Calculated properties

According to r2SCAN+rVV10, a C atom (in C11H13Hf; bonded to H, 2 C and Hf; one of 9 alike) of reacted HfCp2Me2 (split into C11H13Hf (on Mo) and CH3 (on Mo)) on clean Mo(110) surface (at a coverage of 0.89/nm²) (remark: other products may be lower) has a bond length C-H of 1.09 Å, a shortest bond length C-C of 1.41 Å, a longest bond length C-C of 1.42 Å, a bond length C-Hf of 2.54 Å and a height above the adsorbate-free surface's top heavy atom of 3.2 Å.
At the r2SCAN+rVV10 level, a C atom (bonded to 3 H and C; one of 8 alike) of intact adsorbed Ti(OiPr)4 on clean α-Al2O3(0001) surface (at a coverage of 0.73/nm²) shows a bond length C-H of 1.09 Å, a bond length C-C of 1.51 Å and a height above the adsorbate-free surface's top heavy atom of 3.2 Å.
According to r2SCAN+rVV10, a C atom (bonded to 2 H, C and Al; C-C 1.54 Å, C-Al 1.98 Å) of intact adsorbed AlEt3 on hydroxylated monoclinic HfO2(-111), with 2.3 terminal OH and 2.3 bridging OH per nm² (coverage 0.76 per nm²) (remark: a bond of the surface opens) has a bond length C-H of 1.10 Å and a height above the adsorbate-free surface's top heavy atom of 2.4 Å.
At the r2SCAN level, the (H_i–C_N) defect complex in beta-trisilicon tetranitride (Cs geometry, charge q = 0) shows a bond length C-H (at the defect) of 1.107 Å and a net spin moment of 0 μB.